* Ti<sub>4</sub>CoGa<sub>3</sub> [Pmm2]: BEEF-vdW (remark: doubtful: it includes the strain energy of another functional's geometry) formation energy -0.37 eV/atom